Computed values

Within TM, Hf2CO (I41/amd) is found to have a density of states within about 0.2 eV of the Fermi level of 0.293 states/eV per atom.
BaRh2Sn2 (I4/mmm) was studied in r²SCAN, where its density of states within about 0.2 eV of the Fermi level equals 0.399 states/eV per atom.
Ti2SiO (R3m) was studied in r²SCAN+D3(BJ), where its density of states within about 0.2 eV of the Fermi level equals 0.621 states/eV per atom and its mean Fermi velocity equals 2.565 10⁵ m/s.
intermetallic TaRuPt4 (F-43m) (on the lattice of TaRuNi4) was studied in GGA-PBEsol, where its density of states within about 0.2 eV of the Fermi level equals 0.765 states/eV per atom.
Within HSE, intermetallic Ca2Pd (I4/mcm) is found to have a density of states within about 0.2 eV of the Fermi level of 0.440 states/eV per atom.
intermetallic AgAl5 (P2/m) was studied in r²SCAN, where its density of states within about 0.2 eV of the Fermi level equals 0.338 states/eV per atom.
Within r²SCAN, BaAgO2 (barium silver oxide) (Cmcm) is found to have a density of states within about 0.2 eV of the Fermi level of 0.758 states/eV per atom.
Pd2Al (Cmc21) (on the lattice of Au2Al) was studied in LDA, where its density of states within about 0.2 eV of the Fermi level equals 0.363 states/eV per atom.